Compound; Space group; Method; Lowest zone-center optical phonon frequency from r2SCAN (imaginary modes shown as negative) [cm-1]; Frequency of the top phonon branch at Γ at the r2SCAN level, ignoring LO-TO splitting [cm-1]; DFT (r2SCAN) frequency of the lowest-lying period-doubling lattice mode (imaginary taken as negative) [cm-1]; max. imag. phonon freq. (r2SCAN, listed as negative, 0 if none) [cm-1]; r²SCAN maximum phonon frequency ω_max [cm-1]; First moment of the normalized r2SCAN phonon density of states [cm-1]
ZrNbAl6; P4/mmm; r²SCAN, harmonic; 147; 368; 89; 0; 377; 250
Ag₂SiTe₃; Imm2, #44; r²SCAN+rVV10, harmonic; 16; 366; 16; 0; 378; 127